Compound & Symmetry & System & Method & Result \\
\hline
ZrN & P63/mmc & -1% uniaxial strain along [0001] & rev-vdW-DF2 & density of states within about 0.2 eV of the Fermi energy 0.256 states/eV per atom; total energy per atom referenced to zero strain 1.762 meV/atom; uniaxial stress (+ tensile, − compressive) -4.920 GPa \\
Hf$_4$TiN$_5$ & C2/m & applied [010]–[001] shear of +1.5% & GGA-PBE & density of states within about 0.2 eV of the Fermi energy 0.368 states/eV per atom; total energy per atom referenced to zero strain 1.497 meV/atom; shear component of the stress tensor 2.829 GPa \\
Sc$_2$AgCu & P4mm & - & DFT-LDA & density of states within about 0.2 eV of the Fermi energy 1.234 states/eV per atom; average electron speed at the Fermi level 1.673 10⁵ m/s \\
AuCuSn$_8$ & C222 & +1% (001) biaxial strain, out-of-plane dimension fixed & optB88-vdW & density of states within about 0.2 eV of the Fermi energy 0.474 states/eV per atom; total energy per atom referenced to zero strain 1.948 meV/atom; average in-plane stress (tensile positive) 1.159 GPa \\